Simulation summary

| Compound | Space group | System | Functional | Remark | Result |
|---|---|---|---|---|---|
| In3P2As | P3m1, #156 | -0.5% isotropic strain within the (0001) plane | r²SCAN | - | E_strain 0.603 meV per atom; mean in-plane stress σ∥ (positive = tensile) -0.715 GPa |
| NiRuGeSi | Pmn21, #31 | - | SevenNet-l3i5 (machine-learned potential) | - | V/N 13.8 A^3/atom |
| Sn2CO2 | I-4m2, #119 | under 1.5 GPa | GGA-PBEsol | - | V/N 14.0 A^3/atom |
| Li2CoNiO4 | P-3m1 | - | GGA-PBE | - | V/N 8.6 A^3/atom |
| GaTiSb | Fdd2, #43 | +2.4% isotropic strain within the (010) plane | MACE-MPA-0 (machine-learned potential) | - | E_strain 9.117 meV per atom; mean in-plane stress σ∥ (positive = tensile) 3.144 GPa |
| CrZrHfN3 | P3m1, #156 | ε_[1-100] = +1.5%, uniaxial | WC | - | magnetization M 0.00 Bohr magnetons per atom |
| CaZn3O4 | Amm2 | - | RPBE | - | electron effective mass 0.23 m_0 |
| SnZrSe4 | P-3m1, #164 | +2.4% isotropic strain within the (0001) plane | PBE+D3(BJ) | doubtful: the gap is so narrow that the bands may be inverted | electron effective mass 0.52 m_0 |
| Hf2ZrGeO8 | P2/m | -1.5% biaxial strain in the (001) plane | TPSS | - | computed band-gap energy 2.84 eV |
| Cu2Ca3O4Cl2 | I4/mmm, #139 | +0.5% isotropic strain within the (001) plane | GGA-PBE | - | E_strain 0.504 meV per atom; mean in-plane stress σ∥ (positive = tensile) 1.169 GPa |
| C5Si7 | P3m1, #156 | +3.6% [1-100]/[0001] shear strain | GGA-PBE | - | DOS within ~0.4 eV of EF 0.168 states/eV per atom; E_strain 4.636 meV per atom; shear stress 3.399 GPa |
| ZnCaO2 | Cm, #8 | - | MACE-MPA-0 (machine-learned potential) | - | V/N 14.6 A^3/atom |
| tungsten digermanide (WGe2) | I4/mmm, #139 | +1.5% [100]/[001] shear strain | GGA-PBEsol | - | DOS within ~0.2 eV of EF 0.283 states/eV per atom; Fermi velocity averaged over the Fermi surface 4.671 10⁵ m/s; E_strain 1.537 meV per atom; shear stress 2.254 GPa |
| SnSiGe2O8 | P-1, #2 | +1% isotropic strain within the (001) plane | MS2 | - | hole conductivity effective mass (directional harmonic mean) 1.396 m_0; E_strain 2.446 meV per atom; mean in-plane stress σ∥ (positive = tensile) 4.024 GPa |
| AlGaB2N4 | Amm2, #38 | ε_[100] = -1%, uniaxial | r²SCAN | - | computed smallest valence-to-conduction band gap at the same k-point 3.692 eV |
| GaScGeSiO7 | P1, #1 | -3% isotropic strain within the (001) plane | HSE06 | - | computed band-gap energy 5.95 eV |